Simulation summary

Task: estimate the PBEsol result for Mg3S2Te (space group Cmc2_1) (remark: doubtful).
Answer: direction-averaged hole mass m_h (harmonic mean) 0.744 mₑ

Task: estimate the r²SCAN result for SiO2 (space group I-42d) (+3% uniaxial strain along [110], other dimensions held).
Answer: average nearest-neighbor distance ⟨d_NN⟩ 1.613 Å, shortest Si–neighbor distance in the first coordination shell 1.613 Å and distance from Si to its farthest first-shell neighbor 1.613 Å